Computed values

- SrAuSb [#187]: PBEsol elastic-constant Debye temperature TD 197.9 K
- RhAg₄ [#87]: PBEsol elastic-constant Debye temperature TD 269.4 K
- SrCa2Se3 [P-3m1]: PBEsol elastic-constant Debye temperature TD 306.7 K
- ZrSn5N8 [R-3m]: PBEsol elastic-constant Debye temperature TD 502.9 K
- V₄AlMo₃ [#69]: PBEsol elastic-constant Debye temperature TD 452.8 K
- Ga2Al4N3As3 [Cm]: PBEsol elastic-constant Debye temperature TD 428.0 K
- AuNi2Zn [I-4m2]: PBEsol elastic-constant Debye temperature TD 307.1 K
- ordered Ba₀.₅Sr₀.₅Mg₂As₂ [#12]: LDA elastic-constant Debye temperature TD 340.9 K